DFT results

Compound & Space group & Case & Theory & Remark & Result \\
\hline
CsVN$_{2}$ & No. 227 & - & vdW-DF-cx & - & conduction-band effective mass 0.21 mₑ \\
HfNi6Sb & P4/mmm & neutral Ni vacancy (next to 8 Ni and 4 Sb), 32-atom cell, from the pure elements & r²SCAN+rVV10 & - & defect formation energy 0.75 eV \\
CeTi$_{2}$O$_{6}$ & No. 162 & (11$\bar{2}$0) surface plane, d$_{slab}$ = 10.1 Å & r2SCAN & - & valence band maximum below the vacuum level 7.35 eV \\
ScAgPtO$_{4}$ & No. 74 & neutral missing oxygen atom (v$_\text{O}$) (next to 1 Ag, 1 Pt and 2 Sc), 28-atom supercell, elemental reference states & AM05 & doubtful: it includes the strain energy of another functional's geometry & defect formation energy 2.57 eV \\
YScAgCu & P4mm & - & PET-OMat-S (machine-learned potential) & - & bulk modulus B 73 GPa \\
La$_{3}$MnGaSe$_{7}$ & No. 173 & chlorine substitutional on selenium (Cl$_\text{Se}$) (site 2 of 3), 1/28 substitution & LDA & not the ground state & total magnetic moment per cell 19 μ_B; largest local magnetic moment (spin contribution) 4.500 μ_B \\
LaScH$_{2}$I$_{4}$ & No. 12 & - & LDA & - & hole effective mass (harmonic mean over directions) 1.347 mₑ \\
TaCo$_{4}$Ag & No. 216 & copper substitutional on silver (Cu$_\text{Ag}$), 1/4 substitution & PET-OMat-S (machine-learned potential) & - & substitution energy -0.42 eV \\
ScTi$_{2}$Zn$_{6}$ & No. 191 & - & PBEsol & - & min. optical phonon freq. at Γ (imag. as negative) 95.82 cm^-1 \\
CaVO$_{2}$ & No. 12 & - & LDA & - & calculated E$_{gap}$ (HOMO-LUMO) 0.000 eV \\
L21 Co$_{2}$FeAl & - & silver substitutional on aluminum (Ag$_\text{Al}$), 1/8 substitution & PBEsol & - & DOS within ~0.4 eV of E$_{F}$ 0.485 states/eV per atom; degree of spin polarisation around E$_{F}$ -2.62 %; total magnetic moment per cell 38.36 μ_B; largest local magnetic moment (spin contribution) 2.698 μ_B \\
Ca$_{4}$AuZn & No. 123 & (101) surface plane, d$_{slab}$ = 10.5 Å & r2SCAN & - & DOS within ~0.2 eV of E$_{F}$ 0.926 states/eV per atom \\